First-principles data

At the crystal optics for second-harmonic generation (r2SCAN+rVV10's bands, shifted to HSE06's gap) level, Zn2(BO3)(OH) (P21) (wavelength: 532) shows a birefringent walk-off at the best phase-matching orientation for a 532 nm pump of 3.6 °, a birefringence at 532 nm of 0.102 and a shortest wavelength generated by phase-matched frequency doubling of 252 nm.